{"formula": "C2 Nb1 Si1", "sg": "P3m1, No. 156", "case": "neutral C-site vacancy (VC) (next to 4 Nb), 32-site supercell", "xc": "MS2", "density of electronic states g(E) within roughly 0.4 eV on either side of the Fermi level [states/eV per atom]": 0.235}
{"formula": "Au1 Cu1 Sn2", "sg": "P-6m2, No. 187", "case": "Bi-for-Sn substitution (BiSn) (next to 6 Au), 1/16 substitution", "xc": "DFT (r2SCAN)", "remark": "doubtful", "ΔE_sub [eV]": 0.49}